First-principles data

intermetallic La₂Pd₂Bi (space group P4/mbm), neutral Bi on the Pd site, 30-atom simulation cell, with respect to the elemental phases
functional: r²SCAN+SOC
remark: doubtful: it includes the strain energy of another functional's geometry
E_f: 0.53 eV

Mo3SnS5Se3 (space group P3m1), neutral S vacancy (site 4 of 5), 36-atom cell, from the pure elements
functional: MACE-MPA-0+D3(BJ) (machine-learned potential)
remark: doubtful: the cells may differ in a second way, such as a distortion that only some of them made, so their differences needn't come from the stated change
E_f: -0.41 eV

ordered BaIn₃.₅Al₀.₅ (space group P4̄m2), neutral In vacancy (site 3 of 5), 30-atom simulation cell, with respect to the elemental phases
functional: DFT (r2SCAN)
E_f: 0.70 eV

MnPt8 (space group I4/mmm), neutral C interstitial, 27-atom cell, Mn-rich
functional: DFT (PBEsol)
E_f: 2.12 eV